Calculated properties

When Sb on the Si site in CoNi3Si8 [Pm-3m, cubic] (substitution level 1/16) is calculated with GGA-PBE, the DOS within ~0.4 eV of EF is 0.267 states/eV per atom.

When Al substituting for Y in Y2ScGaN4 [R-3m] (1 in 8) is calculated with PET-MAD-S 1.6+D3(BJ) (machine-learned potential), the energy of substitution is 1.9 eV.